According to DFT-PBEsol, a neutral vacancy on the Cu sublattice (V(Cu)) (16-fold site) in SnCu₅ (F-43m, no. 216) (periodic cell with 24 atoms) has a density of states within about 0.4 eV of the Fermi level of 0.404 states/eV per atom.
At the rMS-RPBEl level, a Hg dopant on an Al site (Hg(Al)) (next to 6 Ni) in AlCuNiZr (P-3m1, no. 164) (1 of 8 replaced) shows a density of states within about 0.4 eV of the Fermi level of 0.565 states/eV per atom.
At the DFT-HSE06 level, a neutral vacancy on the C sublattice (V(C)) (site 2 of 2) in Zr₄C₃O (Cmmm, no. 65) (periodic cell with 32 atoms) shows a density of states within about 0.4 eV of the Fermi level of 0.225 states/eV per atom.
At the DFT-PBEsol level, Ge substituting for As in AuBi2As (R3m) (1 in 7) shows a density of states within about 0.4 eV of the Fermi level of 0.442 states/eV per atom.
At the optB88-vdW level, Cr substituting for Ti in L12 TiIr3 (Pm-3m) (1 in 8) shows a density of states within about 0.4 eV of the Fermi level of 0.697 states/eV per atom.
According to DFT-HSE06, an Ag dopant on a Cu site (Ag(Cu)) in Al₂CuPt₃ (P4/mmm, no. 123) (1 of 4 replaced) has a density of states within about 0.4 eV of the Fermi level of 0.235 states/eV per atom.
According to r²SCAN-L, neutral antisite Ni on the Zr sublattice (Ni(Zr)) in NiFeZrSi₂ (I-4m2, no. 119) (periodic cell with 25 atoms) has a density of states within about 0.4 eV of the Fermi level of 0.635 states/eV per atom.
According to DFT-HSE06, a neutral vacancy on the Ni sublattice (V(Ni)) (site 1 of 2) in Ni₂Y₂Te (P-6m2, no. 187) (periodic cell with 35 atoms) has a density of states within about 0.4 eV of the Fermi level of 0.586 states/eV per atom.
According to DFT-HSE06, YHf2Zr3N6 (P-1) has a density of states within about 0.4 eV of the Fermi level of 0.258 states/eV per atom.
According to MS-B86bl, Mo₃Nb (P4/mmm, no. 123) has a density of states within about 0.4 eV of the Fermi level of 0.526 states/eV per atom.
At the HISS level, an Al dopant on a Cu site (Al(Cu)) in tetragonal CuSrO₂ (12.5% Al doping) shows a density of states within about 0.4 eV of the Fermi level of 0.122 states/eV per atom.
According to r²SCAN+D3(BJ), a neutral W vacancy (next to 1 S and 5 Se) in Ta2W2S3Se5 (Pm) (24-atom cell) has a density of states within about 0.4 eV of the Fermi level of 0.453 states/eV per atom.
At the DFT-r2SCAN level, 1T-TaSe₂ (P-3m1, no. 164) shows a density of states within about 0.4 eV of the Fermi level of 0.473 states/eV per atom.
According to DFT-PBEsol, Sn₂Zr₅HfGe (Amm2, no. 38) has a density of states within about 0.4 eV of the Fermi level of 0.612 states/eV per atom and an energy of mixing from Hf6Sn2Ge and Zr6Sn2Ge in the P-62m structure of -12.87 meV/atom.
At the optPBE-vdW level, TiSTe (P2/m) shows a density of states within about 0.4 eV of the Fermi level of 0.433 states/eV per atom.
According to DFT-r2SCAN, a neutral vacancy on the Fe sublattice (V(Fe)) (site 2 of 2) in GaFe₆Ge (P-6m2, no. 187) (periodic cell with 24 atoms) has a density of states within about 0.4 eV of the Fermi level of 0.577 states/eV per atom, a spin polarisation near the Fermi level of -34.91 %, a net spin moment of the cell of 41.39 μB and a largest spin moment on one atom of 2.585 μB.